Task: estimate the PBE+D3 result for Tl substituting for Cd in defect chalcopyrite CdGa2Se4 (I-4) (1 in 5) (remark: doubtful: the moment doesn't fit the electron count, so bands are partly filled on this k-mesh).
Answer: net spin magnetic moment per cell 0.886 μ_B and largest on-site spin moment 0.181 μ_B

Task: estimate the GGA-PBEsol result for N substituting for O (3-fold site) in Ca4Al6O13 (I-43m) (7.69% N).
Answer: net spin magnetic moment per cell 1 μ_B and largest on-site spin moment 0.570 μ_B

Task: estimate the r²SCAN result for the neutral Vac$_{F}$ defect (site 3 of 3) in F8 Fe1 Mg3 (Cmmm, No. 65) (24-site supercell).
Answer: net spin magnetic moment per cell 7 μ_B and largest on-site spin moment 3.619 μ_B

Task: estimate the PBE+D3(BJ) result for the Se$_{Br}$ defect in vacancy-ordered double perovskite Cs$_2$SnBr$_6$ (4.17% Se doping).
Answer: net spin magnetic moment per cell 1 μ_B and largest on-site spin moment 0.835 μ_B